Simulation summary

monoclinic RbTiSe<sub>2</sub> in C2/c, (001) slab, 11.0 Å slab / HSE / mean nearest-neighbor separation 2.694 Å / film thickness measured between the outermost atomic centers 9.704 Å / shortest nearest-neighbor distance 2.302 Å
trigonal VSn<sub>4</sub>S<sub>3</sub>Se<sub>7</sub> in P3m1 / rVV10 / lattice constant a 3.817 Å / unit-cell parameter c 29.57 Å